MoCrB2 (molybdenum chromium boride) (space group Amm2) / r²SCAN / largest spin moment within a sphere: 1.48 μB
V2FeGe (vanadium iron germanide) (space group Ama2) / r²SCAN / largest spin moment within a sphere: 2.11 μB / best other order less best altermagnet: -146 meV per magnetic atom
CoV2Se4 (cobalt vanadium selenide) (space group C2/m) / r²SCAN / largest spin moment within a sphere: 2.27 μB
Ti-Nb compound Ti4Nb3 (space group P2_1/m) / r²SCAN / largest spin moment within a sphere: 0.84 μB
Ba3RuN3 (barium ruthenium nitride) (space group P6_3/m) / r²SCAN / largest spin moment within a sphere: 0.65 μB
AcPuN2I (space group P2_1/m) / r²SCAN+rVV10 / largest spin moment within a sphere: 3.54 μB
TiV4Mn (space group C2/m) / r²SCAN / largest spin moment within a sphere: 2.36 μB
V-Ni-Ga compound V2NiGa (space group P4/mmm) / r²SCAN / largest spin moment within a sphere: 1.03 μB / best other order less best altermagnet: -6.0 meV per magnetic atom
CsFe2Cl6 (space group C2) / r²SCAN+U+rVV10 / largest spin moment within a sphere: 3.87 μB / best other order less best altermagnet: -0.4 meV per magnetic atom
Cr3P2 (space group Pnma) / r²SCAN / largest spin moment within a sphere: 2.91 μB / best other order less best altermagnet: -83 meV per magnetic atom
Li2MnSnS4 (lithium manganese tin sulfide) (space group Pna2_1) / r²SCAN / largest spin moment within a sphere: 4.20 μB / mean spin splitting in the top 1 eV of filled states: 0.005 eV / mean spin splitting in the bottom 1 eV of empty states: 0.004 eV / best other order less best altermagnet: -1.3 meV per magnetic atom
Hf-Cu compound HfCu (space group P4mm) / r²SCAN / largest spin moment within a sphere: 0.16 μB